DFT results

Sn on Si's site at the Si core of the basal 30° Shockley partial in SiC (space group P63mc) (4H polytype, Burgers vector 1/3⟨1-100⟩, line along ⟨11-20⟩, glide plane (0001), core structure: glide set, with its core atoms paired along the line, one defect per 12.3 Å of line) was studied in r²SCAN (remark: this method missed its lab check in Si), where its E<sub>b</sub> to the dislocation (E<sub>b</sub> > 0 attractive), E<sub>F</sub> − E<sub>VBM</sub> = 0.44 eV equals 0.62 eV and its E<sub>b</sub> to the dislocation (E<sub>b</sub> > 0 attractive), E<sub>F</sub> − E<sub>VBM</sub> = 2.44 eV equals 0.62 eV.
the reaction Rh(EtCp)(chd)* + O* → Rh(chd)* + cyclo[C(CH2CH3)(O)CHCHCHCH]* on Rh(111) (chd: 1,3-cyclohexadiene) was studied in RPBE//rev-vdW-DF2 (remark: this method puts whole depositions too far uphill), where its reaction energy relative to isolated adsorbed species, without coadsorbate interactions equals -0.86 eV.
Within HSE06 ΔSCF on r²SCAN+rVV10 geometries, a surface Hf atom (bonded to 4 O, and to O of the adsorbate; 0.8 Å below the adsorbate-free surface's top heavy atom) beside intact adsorbed acetic acid on bare monoclinic HfO2(001) (coverage 0.95 per nm²) (remark: its lab check passed, but had no case like this; the surface is metastable, as it has a lower form; at best metastable, as a reacted form is lower; a bond of the surface opens; less sure for a transition metal in a compound) is found to have a XPS chemical shift of Hf 4f7/2 from the substrate component of -0.17 eV.
Within transition-state theory on r²SCAN+rVV10, the reaction N-H* + Mo(NMe2)4 → N-Mo(NMe2)3* + HNMe2 (Mo(NMe2)4 = tetrakis(dimethylamido)molybdenum) on a-Si<sub>3</sub>N<sub>4</sub> with 4.3 NH<sub>2</sub>/nm² and 4.3 NH/nm² (1.16 nm² cell, gas at 10 Pa) (remark: this method missed its lab check on sticking probabilities; a structure isn't fully relaxed; its edge-sharing tetrahedra may be unusually reactive; one patch of a glass that a learned potential made; the slab has a lower form) is found to have a lg(k<sub>rev</sub>/s⁻¹), T = 250 °C of 12.2.
Within r²SCAN, a Ga atom (neighbours O at 1.80, 1.85 and 1.90 Å; nearest metal Zn at 2.87 Å; 3.84 Å from the defect) with the most spin in its sphere at an O vacancy holding one H (charge 0; as H on metal; the missing O was bonded to 1 Ga and 3 Zn; nearest metals Ga at 1.6 Å, Zn at 1.8 Å, Zn at 2.2 Å, Zn at 3.7 Å and Zn at 3.8 Å) in low-density a-InGaZnO<sub>4</sub> (ρ = 4.75 g/cm³) (remark: not checked against measurements; a learned potential made the glass; this method's Ga and In couplings were 30 to 70% too small in two measured radicals; the isotropic part lacks core polarization; this form is never the stable one in HSE06) is found to have a Fermi contact term of the ⁶⁹Ga nucleus of 1666 MHz, a smallest-magnitude principal value of the ⁶⁹Ga hyperfine tensor of 1600 MHz, a ⁶⁹Ga HFC tensor principal value of intermediate magnitude of 1607 MHz and a principal ⁶⁹Ga hyperfine coupling constant of largest magnitude of 1790 MHz.
an O vacancy in amorphous In-Ga oxide (In:Ga = 1:2) (180-atom sample no. 4) was studied in HSE06 (remark: a learned potential made the glass; not checked against measurements; the RPA puts such levels lower in energy; corrected for the glass's own relaxation), where its E<sub>c</sub> − E(+2/0), lowest-energy site for each charge state equals -0.17 eV.
Within r²SCAN with HSE06 band edges, Hg on Ga's site in wurtzite GaN (space group P63mc) (remark: such peaks were too low in GaN; this method missed its lab check on levels) is found to have an emission peak energy for radiative electron capture in charge state 0 of 1.96 eV.
A neutral As atom on P's site in InP (001) (clean, 2x4 mixed-dimer reconstruction) (2.77 nm² cell) was studied in r²SCAN+rVV10, where its Bader charge of the As atom (in the top atomic layer) equals -0.68 e, its Bader charge of the As atom (in the third atomic layer) equals -0.87 e, its Bader charge of the As atom (in the fifth atomic layer) equals -0.85 e and its Bader charge of the As atom (in the seventh atomic layer) equals -0.86 e.
Within optB88-vdW//rev-vdW-DF2, the reaction MoHCp2* → MoCp2* + H* on Mo(110) (remark: this method puts whole depositions too far uphill) is found to have a reaction energy relative to isolated adsorbed species, without coadsorbate interactions of -0.11 eV.
AlH(CH<sub>2</sub>CHCH<sub>2</sub>) on the Al/Ni-terminated (110) surface of NiAl was studied in RPBE//rev-vdW-DF2 (remark: the same calculation in rev-vdW-DF2 missed its lab check), where its formation energy w.r.t. Al(s) + CH<sub>4</sub>(g) + H<sub>2</sub>(g) equals 3.02 eV.
Within ωB97M-V//ωB97X-D3(BJ), the gas-phase dissociation Co(allyl)(CO)2⁺ → Co(allyl)(CO)⁺ + CO (remark: not checked against measurements; far from the other functionals; the double hybrid and the other functionals disagree; spin-contaminated) is found to have a ΔE<sub>diss</sub>(0 K) of 1.52 eV.
Within RPBE on rescaled PBEsol geometries, the [1-11]-oriented step edge on the (110) face of Nb (space group Im-3m) (unreconstructed, one layer high, from the vicinal (6 5 -1) surface with terraces 14.8 Å wide) (remark: such dipoles came out smaller than the few measured ones) is found to have a dipole moment per step-edge period μ<sub>step</sub> (positive for a work function decrease) of 0.291 D.